Calculated properties

Compound	Symmetry	Case	Functional	Remark	E<sub>surf</sub> [J m-2]
K<sub>2</sub>PbSnBr<sub>2</sub>Cl<sub>4</sub>	P2<sub>1</sub>/c	(010) face	r²SCAN+rVV10	-	0.21
Li<sub>4</sub>Sc<sub>3</sub>Zr<sub>7</sub>Ir<sub>8</sub>Cu<sub>3</sub>Sn<sub>6</sub>Sb<sub>4</sub>	P2	(201) face	r2SCAN	may be polar	1.55
Fe<sub>2</sub>PdCu intermetallic	P4mm	(211) face	r2SCAN	-	2.03
Pd7B4	C2/c	(011) surface	r2SCAN	-	1.51
Zn<sub>3</sub>BN<sub>3</sub>	P6<sub>3</sub>/mmc	(20-21) face	r2SCAN	may be polar	1.19
Ca2Bi2O7	P3121	(0001) surface	r2SCAN	may be polar	1.01
Mg<sub>3</sub>Ga<sub>2</sub>Te<sub>4</sub>O<sub>18</sub>	P321	(01-11) face	r2SCAN	may be polar	1.25
MnP-type IrSi	-	(010) face	r²SCAN+rVV10	-	2.36
SrAlGeH	P3m1	(0001) face	r2SCAN	may be polar	0.79
HgCd3Ta4O14	Pmna	(101) surface	r2SCAN	-	1.27
lithium zinc titanium sulfide (Li<sub>2</sub>Zn<sub>5</sub>TiS<sub>8</sub>)	P-4	(101) face	r2SCAN	may be polar	0.63
calcium tin oxide (CaSnO<sub>3</sub>)	Pnma	(121) face	r2SCAN	-	1.45
Ca<sub>2</sub>MgCdAs<sub>2</sub>Te	R3m	(0001) face	r²SCAN+rVV10	-	0.76
Ge2TeSe	Pmc21	(110) surface	r²SCAN+rVV10	-	0.32
Ti<sub>3</sub>Al<sub>25</sub> intermetallic	R-3m	(02-27) face	r2SCAN	-	1.06
rhodium telluride (Rh<sub>3</sub>Te<sub>8</sub>)	R-3	(02-21) face	r²SCAN+rVV10	-	0.79
CaRh<sub>3</sub>Ga<sub>2</sub> intermetallic	P6/mmm	(20-21) face	r2SCAN	-	1.51
Ag3NbS4	P-43m	(310) surface	r²SCAN+rVV10	may be polar	0.59
bismuth selenide (Bi<sub>20</sub>Se<sub>3</sub>)	P-3m1	(0001) face	r²SCAN+D4	-	0.19
Na6BiS2	P-3m1	(11-20) surface	r²SCAN+rVV10	-	0.38
Rb4NaVWO4F8	Cm	(11-1) surface	r²SCAN+rVV10	-	0.44
LiFeIr<sub>2</sub> intermetallic	Fm-3m	(111) face	r2SCAN	-	2.38
TiNiAl intermetallic	Imma	(101) face	r2SCAN	-	1.97
Ce2Ac2O7	Fd-3m	(111) surface	r²SCAN+rVV10	may be polar	1.38